rev-vdW-DF2 gives CH₃CNCH₃(a) → CH₃CNCH₂(a) + H(a) on RhAl(110)-Al/Rh (remark: this method missed its lab check) an activation barrier relative to the adsorbed reactant of 1.30 eV.

rev-vdW-DF2 predicts that dissociation of adsorbed CHOH into HCO* and H* on Si-terminated Mo₃Si(110) (remark: this method missed its lab check) has an activation barrier relative to the adsorbed reactant of 0.66 eV.

rev-vdW-DF2 gives CH₂CN* dissociation to CHCN* + H* at the (110) surface of tungsten (remark: this method missed its lab check) an activation barrier relative to the adsorbed reactant of 0.78 eV.

RPBE//rev-vdW-DF2 gives C2* decomposition to 2 C* over iridium (211) an activation barrier relative to the adsorbed reactant of 1.43 eV.

RPBE//rev-vdW-DF2 gives the reaction CH2CO* → CH2C* + O* on Cu(111) (remark: the reactant is unbound in this method, so this means little) an activation barrier relative to the adsorbed reactant of 1.70 eV.

RPBE//rev-vdW-DF2 gives the reaction SiCl2* → SiCl* + Cl* on Ni(111) an activation barrier relative to the adsorbed reactant of 0.22 eV and a TS energy vs. gas-phase reactant of -1.78 eV.

RPBE//rev-vdW-DF2 predicts that the reaction CH2CH* → CH2C* + H* on Si-terminated Mo5Si3(110) (remark: the barrier may be too low, as DFT didn't follow the whole path) has an activation barrier relative to the adsorbed reactant of 0.87 eV.

optB88-vdW//rev-vdW-DF2 gives hydrogen transfer from adsorbed CNH to the Si-terminated TiSi(210) surface (b < c < a setting) to form adsorbed CN (remark: the same calculation in rev-vdW-DF2 missed its lab check) an activation barrier relative to the adsorbed reactant of 1.04 eV.

optB88-vdW//rev-vdW-DF2 predicts that CO₂* dissociation to CO* + O* at the (211) surface of rhodium (remark: the same calculation in rev-vdW-DF2 missed its lab check) has an activation barrier relative to the adsorbed reactant of 0.59 eV and a TS energy vs. gas-phase reactant of -0.02 eV.

rev-vdW-DF2 predicts that CH₂OH* dissociation to HCHO* + H* at the (321) surface of molybdenum (remark: this method missed its lab check) has an activation barrier relative to the adsorbed reactant of 0.54 eV.

rev-vdW-DF2 predicts that SiF₂(CH₃)₂* dissociation to SiF(CH₃)₂* + F* at the (0001) surface of ruthenium (remark: this method missed its lab check; DFT didn't follow the whole path) has an activation barrier relative to the adsorbed reactant of 0.80 eV and a TS energy vs. gas-phase reactant of 0.40 eV.

RPBE//rev-vdW-DF2 gives CH₃CH₂CH₂CH* dissociation to CH₃CH₂CH₂C* + H* at the (0001) surface of cobalt an activation barrier relative to the adsorbed reactant of 0.05 eV.

RPBE//rev-vdW-DF2 predicts that the reaction dmap* → CH3N(CH3)CHCH(CH3)O* + H* on Si-terminated NiSi2(111) (dmap: 1-dimethylamino-2-propoxide) (remark: the barrier may be too low, as DFT didn't follow the whole path) has an activation barrier relative to the adsorbed reactant of 1.07 eV.

r2SCAN+rVV10//rev-vdW-DF2 predicts that the reaction SiH4* → SiH3* + H* on Ni/Si-terminated NiSi(111) precovered with 1.9 acac per nm² (1.54 nm² cell, acac: acetylacetonate) (remark: the same calculation in rev-vdW-DF2 missed its lab check on clean surfaces' barriers) has an activation barrier relative to the adsorbed reactant of 0.19 eV, an E_TS − E(separately adsorbed products) of 1.43 eV and a TS energy vs. gas-phase reactant of -0.14 eV.

optB88-vdW//rev-vdW-DF2 gives the reaction SiFI2* → SiFI* + I* on Si-terminated hexagonal MoSi2(10-11) (remark: the same calculation in rev-vdW-DF2 missed its lab check; an adsorbate has partly split; the surface itself rearranges) an activation barrier relative to the adsorbed reactant of 0.14 eV.

RPBE//rev-vdW-DF2 predicts that the reaction Ti(N(CH3)2)2(NH)Cl* → Ti(N(CH3)2)2Cl* + NH* on N/Ti-terminated TiN(100) has an activation barrier relative to the adsorbed reactant of 2.60 eV.

RPBE//rev-vdW-DF2 gives cyclo[CH(SiH₃)CHCHCHCH]* → cyclo[CH(SiH₂)CHCHCHCH]* + H* on Si-terminated PtSi(011) (b < a < c) (remark: DFT didn't follow the whole path) an activation barrier relative to the adsorbed reactant of 0.80 eV and a TS energy vs. gas-phase reactant of -0.15 eV.

optB88-vdW//rev-vdW-DF2 predicts that CCHCHCHCC* → CHCHCHC* + C2* on Al-terminated Al₃Ti(110) (remark: the same calculation in rev-vdW-DF2 missed its lab check; the barrier may be too low, as DFT didn't follow the whole path) has an activation barrier relative to the adsorbed reactant of 0.95 eV.

RPBE//rev-vdW-DF2 predicts that dissociation of adsorbed Al(CH₃)₂ClF into Al(CH₃)₂Cl* and F* on Al-terminated Al₃Ta(110) (remark: the barrier may be too low, as DFT didn't follow the whole path) has an activation barrier relative to the adsorbed reactant of 1.20 eV.

rev-vdW-DF2 gives Mo(NH)F* dissociation to Mo(NH)* and F* on the Mo/N termination of β-Mo₂N(001) (remark: this method missed its lab check) an activation barrier relative to the adsorbed reactant of 1.32 eV.

r2SCAN+rVV10//rev-vdW-DF2 predicts that surface decomposition of (CH₃)₃CN* to CH₃C(CH₃)CH₃* + N* on the Si termination of tetragonal-phase WSi₂(112) (remark: the same calculation in rev-vdW-DF2 missed its lab check; the saddle is mainly another motion than the bond's breaking) has an activation barrier relative to the adsorbed reactant of 1.48 eV.

RPBE//rev-vdW-DF2 predicts that CH₂CH(a) → C₂H₂(a) + H(a) on Al₃Sc(111)-Al/Sc has an activation barrier relative to the adsorbed reactant of 0.46 eV.

r2SCAN+rVV10//rev-vdW-DF2 gives the reaction SiH3SiH2* → SiH3* + SiH2* on Co/Si-terminated CoSi(100) (remark: the same calculation in rev-vdW-DF2 missed its lab check; the saddle has no imaginary mode on a rigid slab; the slab's lower magnetic state isn't used) an activation barrier relative to the adsorbed reactant of 0.31 eV.

RPBE//rev-vdW-DF2 gives CH₂NCH₂CH₂N(a) → CHNCH₂CH₂N(a) + H(a) on NiAl(110)-Al/Ni an activation barrier relative to the adsorbed reactant of 0.82 eV.

rev-vdW-DF2 gives CH₃N(CH₃)CH₂CHCH₂* → N(CH₃)₂* + CH₂CHCH₂* on Al-terminated θ-CuAl₂(001) (remark: this method missed its lab check) an activation barrier relative to the adsorbed reactant of 0.91 eV and a TS energy vs. gas-phase reactant of -1.02 eV.

RPBE//rev-vdW-DF2 predicts that the reaction Ta(NH)Br* → Ta(NH)* + Br* on N-terminated ε-TaN(10-11) has an activation barrier relative to the adsorbed reactant of 0.73 eV.

optB88-vdW//rev-vdW-DF2 gives the reaction CH3CH2CH2* → CH3CH2CH* + H* on Si-terminated TaSi2(10-12) (remark: the same calculation in rev-vdW-DF2 missed its lab check) an activation barrier relative to the adsorbed reactant of 0.78 eV.

optB88-vdW//rev-vdW-DF2 gives COOH* → CO* + OH* on Al-terminated γ-TiAl(110) (remark: the same calculation in rev-vdW-DF2 missed its lab check) an activation barrier relative to the adsorbed reactant of 0.03 eV.

rev-vdW-DF2 predicts that ligand dissociation on Al/Ir-terminated IrAl(110) (*Ir(cyclo[CCHCHCHCH])(C₂H₄)₂ → *Ir(C₂H₄)₂ + *cyclo[CCHCHCHCH]) (remark: this method missed its lab check) has an activation barrier relative to the adsorbed reactant of 0.79 eV.

RPBE//rev-vdW-DF2 predicts that Co(CO)₃* → Co(CO)₂* + CO* on Si-terminated CoSi₂(111) with 16.1 preadsorbed Si atoms/nm² (1.12 nm² cell) has an activation barrier relative to the adsorbed reactant of 0.31 eV and an E_TS − E(separately adsorbed products) of 0.38 eV.

RPBE//rev-vdW-DF2 gives the reaction Ir(cyclo[C(CHCH3)CHCHCHCH])* → Ir* + cyclo[C(CHCH3)CHCHCHCH]* on Si-terminated IrSi(011) (axes b < a < c) (remark: the saddle is mainly another motion than the bond's breaking) an activation barrier relative to the adsorbed reactant of 1.88 eV.

r2SCAN+rVV10//rev-vdW-DF2 gives dissociation of adsorbed TiCl₂ into TiCl* and Cl* on Si-terminated C54 TiSi₂(111) (remark: the same calculation in rev-vdW-DF2 missed its lab check) an activation barrier relative to the adsorbed reactant of 0.49 eV.